Simulation summary

Within PBEsol on HSE06 geometries, S on O's site next to S on O's site in beta-Ga2O3 (C2/m) (charge +1, spin 1/2, on the O site with 3 Ga at a mean 1.91 Å and the O site with 3 Ga at a mean 1.91 Å, about Ci symmetry, nucleus: O with 3 Ga at 1.84 to 1.95 Å, 3.14 Å from the atom with the most spin, mean of 2 alike) (remark: this charge is never the stable one) is found to have an a_iso(¹⁷O) of -7.04 MHz, a ¹⁷O anisotropic HFCC A_aniso (A∥ = A_iso + 2A_aniso) of -2.63 MHz, an e²qQ/h for ¹⁷O of 5.28 MHz and a spin density integrated over the atom's Voronoi cell of 0.016 electrons.

Within r2SCAN on HSE06 geometries, Fe on Ti's site in rutile TiO2 (P42/mnm) (charge -1, spin 5/2, about D2h symmetry, nucleus: O with 2 Ti at 1.90 to 1.92 Å and 1 Fe at 2.00 Å, 2.0 Å from the atom with the most spin, mean of 4 alike) is found to have an e²qQ/h for ¹⁷O of 1.58 MHz and a spin density integrated over the atom's Voronoi cell of 0.118 electrons.

Within r2SCAN ΔSCF on r2SCAN+rVV10 geometries, a surface O atom (bonded to 4 La; 0.6 Å below the adsorbate-free surface's top heavy atom) beside intact adsorbed pyridine on clean (0001) surface of hexagonal La₂O₃ (coverage = 0.83/nm2) (remark: its lab check passed, but had no case like this; the substrate's O line converged slowly) is found to have an O 1s CLS in the initial-state approximation, relative to the substrate peak of -0.20 eV.

O interstitial near SiO₂/Si(001) with 1.5% biaxial tension (8.3 Å into the Si from interface 1, bonded to 2 Si at charge 0, Fermi level at the VBM of Si, against O2 molecules) was studied in DFT (r2SCAN) (remark: one site in one model; not checked against measurements), where its formation energy (q = 0) equals -3.06 eV.